Computed values

Within r²SCAN, an O atom (bonded to 2 In and 1 Ga at 1.82 to 2.15 Å) in underdense amorphous InGaZnO4 of density 5.24 g/cm³ (defect-free, quenched sample 5) (remark: such values missed their lab check; a learned potential made the glass) is found to have a C_Q(¹⁷O) of 4.07 MHz and a quadrupolar asymmetry of 0.31.